Computed values

β-GaS by rev-vdW-DF2 => bulk modulus 35 GPa [observed: bulk modulus 37 GPa]
monoclinic ordered Hf0.25Ti0.75Si (space group Pm, #6), ε_biax = +1% in the (001) plane by GGA-PBEsol => lattice constant a 5.085 Å, lattice constant b 3.690 Å, lattice constant c 6.507 Å, density 5.908 g/cm³, mean distance to the nearest neighbour 2.506 Å, shortest distance from Ti to its first shell of neighbours 2.553 Å
orthorhombic KNiTiO4 (potassium nickel titanium oxide) (space group Pnma, #62) by r²SCAN => largest spin moment on one atom 0.880 μB
zinc-blende CaTe by GGA-PBEsol => energy relative to the rocksalt structure 315.6 meV/atom
orthorhombic Ti-Mo compound TiMo2 (space group Fmmm, #69), -1% axial strain in the [010] direction by GGA-PBE => density of states within about 0.2 eV of the Fermi level 1.070 states/eV per atom, mean Fermi velocity 4.476 10⁵ m/s, energy relative to the unstrained cell 1.076 meV/atom, uniaxial stress, positive in tension -1.907 GPa
tetragonal ordered SrHf0.5Ti0.5O3 (space group P4/mmm, #123), P = 8 GPa by LDA => hole mass (harmonic mean over directions) 1.146 m_e
tetragonal Cu-In-Sn compound CuInSn (space group I4mm, #107) by GGA-PBE => density of states within about 0.2 eV of the Fermi level 0.443 states/eV per atom
PtSe2 (platinum selenide), 2D sheet, biaxial strain ε∥ = -1.5% by GGA-PBE (remark: without LO-TO splitting) => top optical phonon 230 cm⁻¹